DFT results

Crystal; Case; Method; Remark; Result
pair of neutral Sn and La atoms in vacuum; lowest electronic state found, relative to the separated-atom limit; scalar-relativistic r²SCAN; "not checked against measurements; r2SCAN's free La atom has a configuration that isn't the lowest in CCSD(T)"; "interatomic potential at 2 Å 5.140 eV; interatomic potential at 2.2 Å 0.671 eV; interatomic potential at 2.4 Å -1.367 eV; interatomic potential at 2.6 Å -2.100 eV"
pair of neutral N and S atoms in vacuum; lowest electronic state found, relative to the separated-atom limit; scalar-relativistic LDA; not checked against measurements; "interatomic potential at 0.1 Å 8455.8 eV; interatomic potential at 0.125 Å 5942.4 eV; interatomic potential at 0.15 Å 4398.9 eV; interatomic potential at 0.2 Å 2653.9 eV; interatomic potential at 0.25 Å 1706.9 eV; interatomic potential at 0.3 Å 1136.5 eV"
pair of neutral Ar and Cr atoms in vacuum; lowest electronic state found, relative to the separated-atom limit; scalar-relativistic LDA; not checked against measurements; "interatomic potential at 0.5 Å 870.8 eV; interatomic potential at 0.6 Å 512.7 eV; interatomic potential at 0.7 Å 303.4 eV; interatomic potential at 0.8 Å 177.1 eV; interatomic potential at 0.9 Å 109.8 eV; interatomic potential at 1 Å 73.05 eV"
an isolated pair of neutral As and Mo atoms; lowest electronic state found, relative to the separate atoms; scalar-relativistic CCSD(T); not checked against measurements; "interatomic potential at 1.8 Å 1.210 eV; interatomic potential at 2 Å -1.700 eV; interatomic potential at 2.2 Å -2.424 eV"
pair of neutral Be and Tl atoms in vacuum; lowest electronic state found, relative to the separated-atom limit; scalar-relativistic r²SCAN; not checked against measurements; "interatomic potential at 0.15 Å 9334.9 eV; interatomic potential at 0.2 Å 5186.9 eV; interatomic potential at 0.25 Å 3212.4 eV; interatomic potential at 0.3 Å 2125.4 eV; interatomic potential at 0.35 Å 1455.1 eV; interatomic potential at 0.4 Å 1023.3 eV"
pair of neutral Li and Mg atoms in vacuum; lowest electronic state found, relative to the separated-atom limit; scalar-relativistic LDA; not checked against measurements; "interatomic potential at 1.2 Å 8.459 eV; interatomic potential at 1.3 Å 6.574 eV; interatomic potential at 1.4 Å 5.164 eV; interatomic potential at 1.5 Å 4.058 eV; interatomic potential at 1.6 Å 3.170 eV; interatomic potential at 1.8 Å 1.886 eV"
pair of neutral Sr and Sn atoms in vacuum; lowest electronic state found, relative to the separated-atom limit; scalar-relativistic ωB97M-V; not checked against measurements; "interatomic potential at 2.2 Å 3.118 eV; interatomic potential at 2.4 Å 1.278 eV; interatomic potential at 2.6 Å -0.028 eV; interatomic potential at 2.8 Å -0.692 eV"
pair of neutral Kr and Sb atoms in vacuum; lowest electronic state found, relative to the separated-atom limit; scalar-relativistic PBE0; not checked against measurements; "interatomic potential at 2.2 Å 3.442 eV; interatomic potential at 2.4 Å 2.173 eV; interatomic potential at 2.6 Å 1.544 eV; interatomic potential at 2.8 Å 0.866 eV; interatomic potential at 3 Å 0.478 eV; interatomic potential at 3.25 Å 0.221 eV"
pair of neutral Na and Au atoms in vacuum; lowest electronic state found, relative to the separated-atom limit; scalar-relativistic MP2; not checked against measurements; "interatomic potential at 0.5 Å 1306.0 eV; interatomic potential at 0.6 Å 725.3 eV; interatomic potential at 0.7 Å 428.3 eV; interatomic potential at 0.8 Å 263.2 eV; interatomic potential at 0.9 Å 166.3 eV; interatomic potential at 1 Å 107.0 eV"
an isolated pair of neutral Mn and Ta atoms; lowest electronic state found, relative to the separate atoms; scalar-relativistic CCSD(T); "not checked against measurements; lacks spin-orbit coupling, which matters here"; "interatomic potential at 1 Å 118.6 eV; interatomic potential at 1.5 Å 4.089 eV; interatomic potential at 1.6 Å 1.319 eV"
an isolated pair of neutral Br and Tl atoms; lowest electronic state found, relative to the separate atoms; scalar-relativistic MP2; "not checked against measurements; lacks spin-orbit coupling, which matters here"; "interatomic potential at 1.1 Å 155.8 eV; interatomic potential at 1.2 Å 100.5 eV; interatomic potential at 1.3 Å 65.44 eV; interatomic potential at 1.4 Å 42.61 eV; interatomic potential at 1.5 Å 27.41 eV; interatomic potential at 1.6 Å 17.12 eV"
pair of neutral O and W atoms in vacuum; lowest electronic state found, relative to the separated-atom limit; scalar-relativistic PBE0; not checked against measurements; "interatomic potential at 0.2 Å 9269.9 eV; interatomic potential at 0.25 Å 5673.3 eV; interatomic potential at 0.3 Å 3680.5 eV; interatomic potential at 0.35 Å 2453.4 eV; interatomic potential at 0.4 Å 1684.9 eV; interatomic potential at 0.45 Å 1193.4 eV"